DFT results

According to r2SCAN+rVV10, RbPSe3 (P3121) has an incompressibility of 18 GPa.